According to r2SCAN+rVV10, a-Se-Ga-Ge (27 at.% Ga and 18 at.% Ge, balance Se) (remark: a learned potential made the glass) has a mass density ρm of 4.790 g/cc, an elastic modulus (E) of 33.7 GPa, a mean coordination number of 3.15, an avg. bond length of 2.485 angstrom and a ΔE_form of -0.422 eV/atom.